- bixbyite In2O3 (Ia-3), Re on In's site, on the In site with 6 O neighbours at a mean 2.19 Å, net spin 1 μB at charge +3 and 2 μB at charge +2: DD-r2SCAN + one-dimensional multiphonon theory with HSE06 coupling (remark: from an extrapolated curve; such values missed their lab check badly, and real capture can be far faster) direct multiphonon electron capture cross-section at 300 K, charge state +3 5.9e-15 cm²
- diamond-cubic Ge (Fd-3m), Al on Ge's site next to S on Ge's site, net spin 1 μB at charge 0 and 0 μB at charge -1: DD-r2SCAN (remark: it has rearranged away from the named sites) ΔQ (0/-1) 6.26 amu^½ Å, max. atomic displacement, 0/-1 0.76 Å
- non-crystalline In–Ga–Zn oxide with [In]:[Ga]:[Zn] = 1:4:1, O atom (bonded to 1 In, 1 Ga and 1 Zn; 3.06 Å from the defect) at an O vacancy (charge 0; the missing O was bonded to 1 In, 1 Ga and 1 Zn; nearest metals Ga at 1.5 Å, In at 1.8 Å, Zn at 2.5 Å, Ga at 3.3 Å and Ga at 3.5 Å): HSE06 on r2SCAN geometries (remark: such values missed their lab check; a learned potential made the glass) oxygen-17 quadrupolar coupling C_Q 5.61 MHz
- wurtzite GaN alloyed with Ca and Ti at 16.7% and 16.7% of the cation sites, respectively, (0001)-oriented film at 0% epitaxial strain, biaxial, one Ga₃₂Ca₈Ti₈N₄₈ special quasirandom structure, uniform switching through the hexagonal layered (h-BN-type) phase: r²SCAN (remark: not checked against measurements) transition-state energy for polarization switching, relative to the initial polar state 382.7 meV per formula unit, reaction energy of polarization switching, E_final − E_initial, without dopant rearrangement 1.0 meV per formula unit, switched charge density along c divided by two (Ps) 120.1 μC cm⁻²
- Ru(0001), with a quarter layer of O in hcp hollows (2×2), surface Ru atom (bonded to O and 9 Ru, and to Zn of the adsorbate; 1.2 Å below the adsorbate-free surface's top heavy atom) beside intact adsorbed ZnMe2, coverage 0.99 per nm²: PBEsol ΔSCF on r2SCAN+rVV10 geometries (remark: its lab check passed, but had no case like this; at best metastable, as a reacted form is lower) binding energy of the Ru 3d5/2 photoemission line (zero at the Fermi level, calibrated using one measured line) 279.98 eV, Ru 3d5/2 binding energy shift relative to the substrate peak -0.02 eV
- amorphous In-Zn oxide (In:Zn = 5:1), O atom (bonded to 3 In at 2.03 to 2.08 Å), defect-free, quenched sample 3: r2SCAN with semicore states (remark: such values missed their lab check; a learned potential made the glass) oxygen-17 quadrupolar coupling C_Q 5.40 MHz
- amorphous SiOₓ with x = 1.75 (modelled as Si40O70), reaction Si-Si + NH3 → Si-NH2 + H-Si of one molecule with one Si-Si bond, at one 2.31 Å bond picked as typical, with the attacked Si bonded to 3 O and 1 Si, and the leaving Si to 3 O and 1 Si at angles of 104°, 112° and 113° to the bond: transition-state theory on r2SCAN+rVV10 (remark: not checked against measurements; the glass is a bond-switching model; other bonds change too; may be several orders of magnitude too high; includes the molecule's move from another atom, where it may react more easily; no tunnelling or back reaction) decadic logarithm of the rate coefficient in s⁻¹ for a molecule in the site neighbouring the bond at 25 °C -33.2
- reaction Co(acac)2* → Co(CH3C(O)CHC(CH2)O)(acac)* + H* on Co/Si-terminated CoSi(100) precovered with 10.2 H per nm², 1.56 nm² cell, acac: acetylacetonate: rev-vdW-DF2 (remark: this method missed its lab check on clean surfaces' barriers) barrier height from the adsorbed reactant to the transition state 1.33 eV, TS energy vs. gas-phase reactant -0.34 eV, ΔEa,app (covered − clean), with gas-phase reference states 1.95 eV